DFT results

DFT-HSE06 gives H2 In1 Rb1 (Cmcm, #63) a V/N of 24.2 Å^3/atom.
DFT-r2SCAN gives Al1 Mg2 N5 Si2 (P2_1, #4) a V/N of 10.6 Å^3/atom.